Computed values

r2SCAN+rVV10 gives Y2GeCl8 (C2/m, monoclinic) a theoretical band-gap energy of 3.10 eV.

r2SCAN gives Mg3Ag3Zn2 (Immm, orthorhombic) a theoretical band-gap energy of 0.00 eV.